Relaxed structures from a DFT study of interstitial H near the interface of SiO2 on GaN(1-100)

They can include metastable forms and reference structures, such as a clean host or a free molecule. Learned potentials proposed many of the starting structures, and made any amorphous part.

A periodic cell (Ga80H5N80O70Si35, charge -1), relaxed in r2SCAN:
270
Lattice="12.7344 0 0 0 10.3688 0 -0.7418 0.9081 25.2844" pbc="T T T"
N 10.868 4.697 0.43
Ga 1.361 2.73 0.633
Ga 10.866 2.725 0.613
N 4.543 4.793 0.607
Ga 1.333 7.975 0.642
N 1.408 9.953 0.629
N 7.691 4.584 0.703
N 1.358 4.693 0.656
Ga 10.89 7.927 0.677
Ga 7.702 7.988 0.703
N 10.808 9.881 0.659
Ga 4.555 2.84 0.783
Ga 4.508 8.011 0.802
Ga 7.694 2.675 0.95
N 4.586 9.966 0.85
N 7.659 9.955 0.926
Ga 12.48 0.205 1.502
Ga 9.308 5.348 1.548
Ga 12.454 5.393 1.476
N 12.476 2.158 1.574
Ga 2.938 5.431 1.572
Ga 6.133 5.393 1.633
N 9.3 7.294 1.649
N 12.487 7.338 1.633
Ga 2.94 0.235 1.684
Ga 9.307 0.193 1.734
N 9.365 2.138 1.74
N 2.934 2.189 1.664
N 6.123 7.335 1.69
N 2.884 7.37 1.688
Ga 6.106 0.237 1.846
N 6.07 2.177 1.836
Ga 12.485 2.798 3.41
N 2.944 4.777 3.428
N 9.322 4.757 3.426
N 12.478 4.758 3.359
Ga 12.494 7.984 3.445
N 12.493 9.949 3.389
Ga 2.932 2.823 3.482
Ga 9.34 2.806 3.527
N 6.125 4.779 3.489
Ga 2.911 7.994 3.503
Ga 6.127 7.974 3.521
Ga 9.318 7.953 3.477
N 9.321 9.911 3.539
N 2.933 9.953 3.505
Ga 6.115 2.832 3.603
N 6.119 9.924 3.623
Ga 1.329 5.405 4.334
Ga 10.92 5.401 4.348
Ga 1.323 0.227 4.371
Ga 10.933 0.208 4.386
N 1.329 2.182 4.38
N 10.934 2.164 4.415
Ga 4.519 5.419 4.391
Ga 7.739 5.405 4.386
N 7.73 7.348 4.43
N 10.921 7.35 4.409
N 1.326 7.356 4.424
N 4.511 7.364 4.43
Ga 4.507 0.226 4.456
Ga 7.739 0.211 4.457
N 4.502 2.18 4.455
N 7.742 2.17 4.452
Ga 1.342 2.822 6.214
Ga 10.921 2.819 6.237
N 1.345 4.777 6.192
N 4.54 4.782 6.236
N 7.743 4.774 6.232
N 10.917 4.774 6.205
Ga 10.931 7.998 6.242
N 1.346 9.96 6.218
N 10.929 9.952 6.231
Ga 4.528 2.829 6.267
Ga 7.745 2.821 6.27
Ga 1.348 8.004 6.252
Ga 4.524 8.004 6.265
Ga 7.736 7.999 6.261
N 4.523 9.954 6.277
N 7.739 9.95 6.283
N 2.929 2.186 7.147
Ga 2.933 5.422 7.133
Ga 6.146 5.418 7.147
Ga 12.5 5.418 7.144
N 6.14 2.187 7.163
N 9.336 2.185 7.186
N 12.5 2.183 7.158
Ga 9.338 5.413 7.154
N 2.932 7.374 7.202
N 6.127 7.368 7.168
N 9.343 7.364 7.165
N 12.513 7.369 7.208
Ga 2.926 10.6 7.161
Ga 6.129 10.599 7.161
Ga 9.343 10.598 7.16
Ga 12.507 10.597 7.158
Ga -0.237 2.834 8.981
Ga 2.949 2.834 8.966
Ga 6.156 2.838 8.989
Ga 9.333 2.833 9.023
N -0.232 4.79 8.989
N 2.944 4.791 8.968
N 6.164 4.79 8.989
N 9.345 4.783 8.999
Ga 6.132 8.014 9.003
Ga 9.359 8.014 8.993
N -0.221 9.963 8.991
N 2.942 9.967 8.991
N 6.134 9.963 8.984
N 9.342 9.97 8.993
Ga -0.195 8.015 9.057
Ga 2.941 8.022 9.054
N 1.357 2.178 9.859
N 4.557 2.185 9.861
N 10.923 2.203 9.946
Ga 4.551 5.44 9.867
Ga 7.761 5.407 9.938
Ga 1.36 5.456 9.902
N 7.753 7.359 9.861
Ga 1.364 10.583 9.933
Ga 4.538 10.595 9.904
Ga 7.726 10.626 9.874
Ga 10.934 10.611 9.913
N 7.731 2.214 9.953
Ga 10.922 5.416 9.952
N 4.539 7.389 9.967
N 10.942 7.37 9.959
N 1.385 7.4 10.073
Ga 1.376 2.878 11.635
Ga 7.77 8.041 11.646
Ga 4.559 2.85 11.662
N 1.357 4.839 11.71
N 4.566 4.806 11.668
N 4.526 9.964 11.722
N 7.718 9.986 11.67
N 10.942 9.964 11.728
Ga 7.714 2.841 11.818
Ga 10.941 2.859 11.785
N 7.791 4.784 11.802
N 10.91 4.806 11.803
Ga 4.571 8.029 11.827
Ga 10.958 8.015 11.785
N 1.372 9.94 11.751
Ga 1.405 8.021 12.01
N 2.954 2.232 12.505
N -0.163 2.163 12.617
N 9.338 2.156 12.648
Ga 2.983 5.416 12.637
N 6.245 7.343 12.601
Ga 9.319 10.59 12.596
N 6.097 2.145 12.724
Ga 6.144 5.388 12.652
N 9.318 7.435 12.651
Ga -0.207 10.563 12.694
Ga 2.951 10.623 12.709
Ga 6.129 10.552 12.663
Ga -0.212 5.393 12.753
Ga 9.351 5.456 12.816
N -0.243 7.344 12.927
N 3.091 7.376 13.051
H 9.364 2.425 13.635
O 2.923 4.447 14.135
Si 0.059 2.787 14.245
Si 2.915 2.862 14.154
O 5.997 4.416 14.178
O 6.097 9.547 14.182
O 9.142 9.786 14.192
H 2.848 10.307 14.183
Si 5.774 2.843 14.338
O -0.14 4.372 14.251
Si 6.36 7.973 14.255
Si 9.209 8.19 14.264
O -0.244 9.651 14.273
Si 12.15 8.111 14.546
O 9.569 5.095 14.588
O 1.527 2.307 14.771
O 4.29 2.341 14.81
Si 3.605 7.508 14.828
O 5.183 7.085 14.916
O 7.819 7.597 14.885
O 10.6 7.78 14.949
O 11.671 1.991 15.078
O 6.702 2.189 15.451
O 3.638 8.947 15.583
O 2.788 6.474 15.743
O 0.168 7.463 15.802
Si 9.439 4.786 16.168
O 7.974 4.191 16.437
Si 11.452 2.389 16.632
O 10.486 3.653 16.645
Si 7.298 2.798 16.828
O 8.273 1.593 17.215
Si 3.955 9.187 17.192
O 0.138 2.787 17.273
O 9.639 5.953 17.265
O 10.834 1.131 17.413
Si 2.831 6.433 17.379
Si 0.168 7.632 17.436
O 5.438 9.671 17.649
O 2.859 10.293 17.621
O 0.494 9.183 17.695
O 3.72 7.703 17.837
O 3.466 5.061 17.939
O 1.316 6.597 17.921
O 6.295 3.174 18.023
Si 9.425 1.133 18.208
O 11.556 7.29 18.235
Si 1.579 10 18.584
Si 10.189 6.556 18.664
O 9.18 10.017 18.697
Si 0.553 2.552 18.825
O 0.947 1.025 19.064
O 1.743 3.53 19.178
O 9.041 7.532 19.22
Si 3.167 4.221 19.303
Si 5.702 9.916 19.283
O 9.487 2.226 19.399
O 6.143 1.095 19.534
Si 5.819 2.656 19.483
O 4.262 3.07 19.567
O 12.034 2.951 19.749
O 6.99 9.05 19.799
Si 8.594 8.969 19.768
O 1.956 9.098 19.824
O 10.496 5.573 19.942
O 4.355 9.619 20.004
Si 10.711 2.38 20.455
O 3.068 5.234 20.545
O 6.592 3.335 20.748
O 11.041 0.894 20.97
Si 3.057 9.074 21.074
O 8.25 5.296 21.213
O 5.558 5.707 21.164
O 9.308 9.269 21.204
Si 9.849 5.059 21.348
O 3.904 7.666 21.305
O 10.224 3.487 21.527
Si 6.772 4.726 21.547
Si 4.01 6.116 21.501
Si 10.67 9.925 21.808
O 11.845 8.819 21.869
H 3.294 10.271 21.89
O 1.777 8.524 22.139
O 10.398 5.769 22.741
Si 0.45 8.988 22.827
O 3.544 5.73 23.046
O 0.311 10.619 23.141
O 6.711 4.634 23.177
O 10.494 10.495 23.307
O 8.254 6.567 23.941
O 5.383 11.015 23.915
O 8.161 11.019 23.85
O 2.573 11.165 23.903
Si 9.859 6.466 24.108
O 5.617 6.796 24.148
Si 6.881 5.821 24.247
Si 9.686 1.044 24.302
Si 1.019 1.136 24.252
O 0.67 2.702 24.347
Si 4.012 6.583 24.322
O 0.354 8.227 24.271
O 9.995 2.615 24.387
O 10.343 7.951 24.387
Si 3.978 1.241 24.51
O 4.011 2.837 24.537
O 3.429 8.051 24.529
H 7.03 8.7 24.482
Si 6.806 1.135 24.564
O 6.875 2.708 24.683
H 0.634 5.99 24.991

A periodic cell (Ga80H5N80O70Si35, charge -1), relaxed in r2SCAN:
270
Lattice="12.7344 0 0 0 10.3688 0 -0.7418 0.9081 25.2844" pbc="T T T"
N 10.887 4.725 0.402
Ga 1.43 8.092 0.543
Ga 1.421 2.717 0.628
Ga 10.906 2.752 0.598
N 1.397 4.702 0.647
N 4.57 4.839 0.624
N 7.707 4.623 0.697
Ga 10.94 7.948 0.655
Ga 7.726 8.036 0.671
Ga 4.487 8.123 0.696
N 10.845 9.904 0.66
N 1.371 10.04 0.742
N 4.612 10.088 0.705
Ga 4.597 2.89 0.823
N 7.704 10.005 0.883
Ga 7.739 2.715 0.967
Ga 12.5 5.427 1.45
Ga 12.495 0.271 1.532
Ga 9.335 5.384 1.535
N 12.503 2.224 1.578
Ga 2.957 5.48 1.568
Ga 6.154 5.463 1.631
N 9.328 7.33 1.623
N 6.125 7.409 1.641
N 12.549 7.37 1.576
Ga 9.344 0.228 1.721
Ga 2.962 0.284 1.669
N 2.998 2.238 1.697
N 9.415 2.173 1.747
N 2.927 7.415 1.654
Ga 6.124 0.28 1.781
N 6.127 2.217 1.849
Ga 12.512 2.843 3.406
N 2.965 4.822 3.429
N 9.343 4.792 3.417
N 12.502 4.802 3.351
Ga 12.526 8.019 3.397
N 12.498 9.982 3.418
Ga 9.376 2.84 3.529
Ga 2.964 2.866 3.495
N 6.147 4.823 3.482
Ga 2.938 8.033 3.468
Ga 6.139 8.017 3.481
Ga 9.341 7.986 3.454
N 9.34 9.944 3.529
N 2.975 9.989 3.497
Ga 6.15 2.87 3.608
N 6.135 9.966 3.574
Ga 1.349 5.446 4.325
Ga 10.944 5.438 4.334
Ga 7.752 0.243 4.431
Ga 10.948 0.238 4.392
Ga 1.348 0.254 4.354
Ga 4.537 0.262 4.44
N 1.355 2.214 4.38
N 10.963 2.197 4.422
Ga 7.76 5.442 4.375
Ga 4.539 5.459 4.384
N 1.352 7.395 4.403
N 4.535 7.402 4.416
N 7.744 7.386 4.407
N 10.948 7.384 4.386
N 4.538 2.218 4.463
N 7.774 2.203 4.456
Ga 1.357 2.847 6.207
Ga 10.937 2.846 6.235
N 1.358 4.805 6.189
N 4.553 4.811 6.235
N 7.754 4.802 6.228
N 10.93 4.802 6.199
Ga 1.365 8.032 6.232
Ga 4.539 8.032 6.248
Ga 7.746 8.025 6.24
Ga 10.947 8.023 6.221
N 1.364 9.987 6.213
N 10.936 9.975 6.239
Ga 7.761 2.847 6.268
Ga 4.547 2.857 6.268
N 4.543 9.983 6.269
N 7.746 9.977 6.267
N 2.944 2.209 7.147
Ga 2.944 5.447 7.127
Ga 6.157 5.443 7.141
Ga 9.349 5.437 7.143
Ga 12.513 5.441 7.137
Ga 12.522 10.617 7.15
N 6.157 2.211 7.168
N 9.351 2.207 7.187
N 12.516 2.204 7.159
N -0.205 7.393 7.2
N 2.946 7.399 7.197
N 6.139 7.393 7.165
N 9.354 7.388 7.151
Ga 2.942 10.622 7.151
Ga 6.142 10.622 7.154
Ga 9.349 10.619 7.152
Ga -0.23 2.848 8.977
Ga 2.952 2.85 8.961
Ga 9.336 2.847 9.018
Ga 6.159 2.854 8.989
N -0.228 4.805 8.989
N 2.947 4.808 8.969
N 6.163 4.807 8.991
N 9.345 4.798 8.995
Ga -0.188 8.029 9.047
Ga 2.948 8.037 9.047
Ga 6.135 8.029 8.997
Ga 9.361 8.029 8.977
N -0.212 9.977 8.991
N 2.949 9.983 8.989
N 6.137 9.979 8.983
N 9.342 9.984 8.992
N 1.362 2.189 9.862
N 4.557 2.197 9.865
N 10.927 2.212 9.943
Ga 7.761 5.419 9.93
Ga 10.922 5.425 9.945
Ga 1.362 5.466 9.903
Ga 4.55 5.453 9.87
N 7.756 7.371 9.859
N 10.944 7.379 9.948
Ga 1.372 10.592 9.931
Ga 4.542 10.605 9.902
Ga 7.729 10.636 9.872
Ga 10.938 10.62 9.904
N 7.734 2.224 9.954
N 4.541 7.402 9.979
N 1.393 7.411 10.079
Ga 1.369 2.88 11.635
Ga 7.766 8.044 11.641
Ga 4.543 2.856 11.66
N 1.353 4.844 11.717
N 4.553 4.815 11.678
N 4.523 9.969 11.726
N 7.714 9.99 11.675
N 10.94 9.964 11.725
Ga 7.706 2.845 11.811
Ga 10.933 2.859 11.775
N 7.78 4.788 11.797
N 10.898 4.807 11.803
Ga 4.566 8.034 11.842
Ga 10.949 8.015 11.768
N 1.378 9.944 11.761
Ga 1.403 8.023 12.01
N 2.943 2.235 12.52
N -0.171 2.157 12.613
N 9.33 2.159 12.645
N 6.243 7.344 12.61
Ga 9.318 10.594 12.592
N 6.081 2.15 12.719
Ga -0.222 5.378 12.75
Ga 2.975 5.425 12.652
Ga 6.139 5.387 12.652
N 9.314 7.431 12.651
Ga -0.211 10.556 12.692
Ga 2.953 10.623 12.719
Ga 6.125 10.556 12.663
Ga 9.335 5.448 12.813
N -0.251 7.332 12.909
N 3.094 7.379 13.113
H 9.359 2.432 13.63
Si 0.025 2.769 14.245
Si 2.886 2.872 14.162
O 5.989 4.415 14.185
O 2.876 4.459 14.154
O 6.085 9.548 14.19
O 9.158 9.786 14.191
H 2.885 10.288 14.197
Si 5.752 2.843 14.326
O -0.199 4.351 14.256
Si 6.365 7.975 14.256
Si 9.212 8.19 14.257
O -0.234 9.626 14.273
Si 12.145 8.085 14.517
O 9.457 5.041 14.593
O 1.499 2.308 14.782
O 4.266 2.365 14.823
Si 3.626 7.485 14.896
O 7.823 7.611 14.893
O 10.599 7.762 14.946
O 5.206 7.084 14.95
O 11.635 1.932 15.051
O 6.672 2.141 15.419
O 3.681 8.919 15.699
O 0.162 7.391 15.759
O 2.847 6.446 15.852
Si 9.351 4.715 16.167
O 7.894 4.124 16.508
Si 11.364 2.298 16.601
O 10.384 3.551 16.61
Si 7.278 2.68 16.813
O 8.275 1.469 17.114
O 0.04 2.719 17.249
O 9.588 5.885 17.255
Si 3.89 9.16 17.309
O 10.786 1.036 17.424
Si 0.094 7.586 17.383
Si 2.778 6.404 17.486
O 0.408 9.159 17.591
O 2.795 10.296 17.679
O 1.233 6.572 17.936
O 3.612 7.703 17.976
O 5.282 9.608 18.031
O 6.31 2.904 18.065
Si 9.362 1.07 18.203
O 3.419 5.083 18.154
O 11.472 7.288 18.184
Si 1.436 9.99 18.51
Si 10.111 6.538 18.637
Si 0.423 2.51 18.806
O 9.014 10.017 18.802
O 0.8 0.973 19.069
O 1.632 3.476 19.114
O 8.945 7.514 19.169
O 9.394 2.227 19.336
O 4.138 2.759 19.314
Si 3.11 3.993 19.328
Si 5.721 2.526 19.513
Si 5.614 9.816 19.639
O 11.924 2.948 19.727
O 1.821 9.02 19.714
O 6.02 0.992 19.869
O 10.434 5.585 19.929
Si 8.555 8.906 19.87
O 6.939 8.966 20.072
Si 10.593 2.381 20.427
O 4.301 9.501 20.555
O 6.355 3.413 20.715
O 3.186 4.6 20.809
O 3.295 7.154 20.809
O 10.917 0.894 20.932
Si 2.899 8.704 20.858
O 8.166 5.294 21.149
O 5.494 5.831 21.199
O 9.419 9.124 21.235
Si 9.769 5.068 21.329
O 10.1 3.485 21.49
Si 6.682 4.771 21.531
Si 3.892 5.853 21.503
O 12.046 8.937 21.767
Si 10.741 9.908 21.806
O 2.048 8.943 22.193
O 10.357 5.775 22.696
Si 0.564 9.165 22.83
O 6.664 4.639 23.148
O 3.484 5.776 23.074
O 0.4 10.762 23.119
O 10.597 10.459 23.31
O 2.838 1.204 23.454
O 8.276 11.049 23.811
O 5.534 11.168 23.821
O 8.254 6.547 23.895
Si 9.859 6.477 24.09
O 5.629 6.788 24.106
Si 6.887 5.812 24.239
O 0.392 8.257 24.161
Si 1.344 1.037 24.26
Si 9.8 1.053 24.296
Si 4.039 6.59 24.348
O 10.338 7.966 24.345
Si 4.118 1.434 24.361
O 0.962 2.642 24.43
O 10.143 2.618 24.371
Si 6.941 1.215 24.531
O 3.484 8.066 24.467
H 7.053 8.718 24.452
O 4.284 3.013 24.56
O 7.127 2.779 24.683
H 2.024 9.988 24.668
H 0.679 5.992 24.979

A periodic cell (Ga80H5N80O70Si35, charge +1), relaxed in r2SCAN:
270
Lattice="12.7344 0 0 0 10.3688 0 -0.7418 0.9081 25.2844" pbc="T T T"
N 10.898 4.719 0.419
Ga 10.905 2.744 0.6
N 4.577 4.855 0.619
Ga 1.389 8.052 0.646
N 10.847 9.903 0.646
N 1.47 10.04 0.603
Ga 1.405 2.804 0.69
N 7.715 4.624 0.695
N 1.397 4.757 0.673
Ga 10.931 7.948 0.663
Ga 7.738 8.021 0.7
Ga 4.594 2.895 0.81
Ga 4.553 8.069 0.815
N 4.623 10.026 0.826
Ga 7.731 2.709 0.948
N 7.689 9.991 0.895
Ga 12.518 0.248 1.505
Ga 12.484 5.431 1.484
N 12.512 2.196 1.572
Ga 9.341 5.373 1.555
Ga 2.968 5.485 1.602
N 9.34 7.321 1.627
N 12.543 7.385 1.601
Ga 9.341 0.22 1.728
Ga 2.987 0.295 1.707
N 2.983 2.244 1.685
N 9.402 2.164 1.723
Ga 6.172 5.434 1.662
N 2.927 7.427 1.677
N 6.16 7.377 1.687
Ga 6.149 0.279 1.846
N 6.11 2.217 1.834
Ga 12.511 2.828 3.42
N 2.973 4.816 3.436
N 9.348 4.779 3.419
N 12.505 4.79 3.353
Ga 12.528 8.014 3.439
N 12.527 9.977 3.375
Ga 9.371 2.827 3.525
Ga 2.967 2.861 3.511
N 6.153 4.806 3.495
Ga 2.944 8.029 3.513
Ga 6.159 8.004 3.532
Ga 9.349 7.977 3.473
N 9.348 9.934 3.524
N 2.967 9.986 3.503
Ga 6.149 2.858 3.615
N 6.148 9.954 3.611
Ga 1.352 5.433 4.346
Ga 10.961 0.228 4.385
Ga 1.351 0.254 4.378
N 1.356 2.209 4.38
N 7.775 2.191 4.448
N 10.961 2.184 4.41
Ga 4.548 5.447 4.408
Ga 7.769 5.426 4.396
Ga 10.945 5.423 4.353
N 1.356 7.384 4.416
N 4.541 7.392 4.428
N 7.763 7.37 4.423
N 10.954 7.372 4.393
Ga 7.77 0.232 4.46
Ga 4.54 0.252 4.466
N 4.537 2.206 4.46
Ga 1.361 2.837 6.222
Ga 10.94 2.83 6.24
N 1.363 4.792 6.193
N 4.559 4.797 6.241
N 7.762 4.786 6.233
N 10.937 4.786 6.201
Ga 10.954 8.01 6.24
N 1.367 9.974 6.215
N 10.95 9.963 6.224
Ga 4.552 2.844 6.279
Ga 7.767 2.833 6.275
Ga 1.37 8.019 6.256
Ga 4.546 8.019 6.274
Ga 7.758 8.011 6.264
N 4.545 9.969 6.278
N 7.759 9.962 6.279
N 2.949 2.195 7.147
Ga 2.95 5.433 7.141
N 6.162 2.196 7.165
N 9.357 2.192 7.184
N 12.519 2.191 7.157
Ga 6.165 5.428 7.154
Ga 9.357 5.421 7.157
Ga 12.517 5.426 7.15
N -0.2 7.378 7.205
N 2.952 7.385 7.204
N 6.148 7.378 7.17
N 9.365 7.372 7.16
Ga -0.208 10.605 7.161
Ga 2.946 10.61 7.166
Ga 6.151 10.608 7.167
Ga 9.363 10.605 7.162
Ga -0.225 2.833 8.983
Ga 2.958 2.835 8.969
Ga 6.166 2.839 8.994
Ga 9.344 2.832 9.024
N -0.222 4.79 8.992
N 2.953 4.793 8.973
N 6.171 4.791 8.993
N 9.354 4.782 8.999
Ga 6.144 8.015 9.008
Ga 9.37 8.014 8.99
N -0.207 9.962 8.993
N 2.954 9.968 8.994
N 6.145 9.964 8.989
N 9.353 9.969 8.994
Ga -0.182 8.015 9.059
Ga 2.954 8.023 9.059
N 1.368 2.174 9.862
N 4.564 2.182 9.864
N 10.933 2.197 9.945
Ga 4.558 5.438 9.874
Ga 7.769 5.404 9.935
Ga 1.368 5.451 9.909
N 7.765 7.356 9.864
Ga 1.377 10.579 9.937
Ga 4.549 10.592 9.909
Ga 7.738 10.621 9.879
Ga 10.945 10.606 9.914
N 7.741 2.208 9.954
Ga 10.929 5.409 9.953
N 4.55 7.388 9.981
N 10.952 7.363 9.954
N 1.399 7.395 10.081
Ga 1.377 2.865 11.637
Ga 7.775 8.031 11.647
Ga 4.551 2.843 11.66
N 1.358 4.828 11.721
N 4.562 4.8 11.679
N 10.948 9.949 11.732
N 4.531 9.957 11.732
N 7.722 9.976 11.68
Ga 7.716 2.831 11.812
Ga 10.941 2.844 11.78
N 7.787 4.773 11.798
N 10.906 4.792 11.808
Ga 4.578 8.023 11.839
Ga 10.955 8.001 11.773
N 1.384 9.929 11.763
Ga 1.406 8.01 12.008
N 2.951 2.225 12.524
N -0.161 2.143 12.617
N 9.337 2.145 12.648
Ga 2.983 5.404 12.649
Ga 6.148 5.375 12.65
N 6.25 7.332 12.616
Ga 9.325 10.581 12.6
N 6.089 2.139 12.72
N 9.321 7.417 12.658
Ga -0.203 10.541 12.698
Ga 6.134 10.543 12.668
Ga 2.959 10.612 12.718
Ga -0.216 5.363 12.754
Ga 9.341 5.435 12.81
N -0.243 7.317 12.911
N 3.103 7.364 13.104
H 9.363 2.423 13.631
Si 0.04 2.757 14.245
Si 2.898 2.861 14.165
O 2.891 4.449 14.16
O 5.993 4.412 14.188
O 6.092 9.538 14.2
O 9.168 9.773 14.201
H 2.874 10.287 14.196
Si 5.758 2.839 14.318
O -0.196 4.338 14.265
Si 6.376 7.965 14.258
Si 9.22 8.176 14.262
O -0.223 9.611 14.281
Si 12.149 8.07 14.511
O 9.447 5.024 14.594
O 1.511 2.303 14.794
O 4.279 2.353 14.829
Si 3.632 7.472 14.86
O 7.83 7.599 14.903
O 5.211 7.085 14.961
O 10.607 7.745 14.953
O 11.655 1.912 15.055
O 6.691 2.155 15.418
O 3.671 8.914 15.672
O 2.843 6.451 15.834
O 0.171 7.376 15.758
Si 9.354 4.708 16.163
Si 11.357 2.282 16.59
O 10.36 3.519 16.602
O 7.891 4.152 16.553
Si 7.257 2.713 16.813
O 8.207 1.482 17.188
O 0.018 2.71 17.276
O 9.636 5.87 17.254
Si 3.862 9.153 17.262
O 10.761 1.021 17.41
Si 0.102 7.574 17.369
Si 2.784 6.404 17.455
O 0.425 9.151 17.587
O 2.807 10.322 17.652
O 1.25 6.576 17.944
O 6.233 2.945 18.037
O 3.614 7.711 17.965
O 5.245 9.614 18.044
O 3.436 5.09 18.132
Si 9.357 1.096 18.208
O 11.491 7.309 18.2
Si 1.441 10.011 18.466
Si 10.138 6.536 18.627
Si 0.429 2.506 18.818
O 9.004 10.049 18.835
O 0.806 0.96 19.088
O 1.676 3.431 19.104
O 8.951 7.514 19.141
O 9.424 2.262 19.332
Si 3.099 4.064 19.348
Si 5.768 2.62 19.528
O 4.182 2.88 19.518
Si 5.739 9.894 19.542
O 1.906 9.039 19.668
O 11.968 2.947 19.787
O 6.047 1.052 19.865
O 10.469 5.614 19.942
Si 8.589 8.894 19.856
O 6.947 8.979 20.065
Si 10.602 2.406 20.439
O 6.508 3.409 20.73
O 4.329 9.732 20.683
O 3.039 4.811 20.771
O 10.887 0.907 20.948
O 3.533 7.335 20.894
Si 2.842 8.743 20.892
O 8.203 5.374 21.162
O 5.497 5.754 21.199
O 9.418 9.093 21.239
Si 9.802 5.101 21.338
H 4.483 10.351 21.421
O 10.1 3.511 21.497
Si 3.918 5.906 21.526
Si 6.753 4.784 21.551
O 12.044 8.983 21.793
Si 10.705 9.923 21.809
O 2.024 9.096 22.19
O 10.383 5.786 22.718
Si 0.529 9.281 22.846
O 3.47 5.851 23.082
O 0.32 10.875 23.125
O 6.739 4.673 23.166
O 10.529 10.449 23.314
O 2.641 0.895 23.82
O 5.414 11.091 23.849
O 8.205 11.062 23.813
O 8.283 6.613 23.933
Si 9.889 6.483 24.112
O 5.638 6.808 24.089
O 0.528 8.417 24.193
Si 9.737 1.055 24.295
Si 1.105 1.295 24.273
Si 6.916 5.858 24.253
O 10.079 2.62 24.363
O 0.802 2.858 24.366
Si 4.049 6.645 24.367
O 10.438 7.951 24.369
Si 6.854 1.18 24.544
Si 4.026 1.321 24.515
O 4.062 2.915 24.541
O 3.509 8.137 24.505
H 7.029 8.731 24.473
O 6.921 2.751 24.666
H 0.682 6.007 24.992
